Calculations on an In atom (bonded to 6 O; 3.89 Å from the defect) at an O vacancy holding two H (charge 0; as two H on metals; the missing O was bonded to 1 In and 2 Ga; nearest metals Ga at 2.0 Å, Ga at 2.0 Å, In at 2.4 Å, Zn at 2.9 Å and Zn at 3.0 Å) in amorphous-phase InGaZnO₄ with r²SCAN (remark: such values missed their lab check, which had only other elements; a learned potential made the glass) yield a ¹¹⁵In quadrupolar coupling constant C_Q of -142 MHz and an electric-field-gradient (EFG) asymmetry η of 0.87.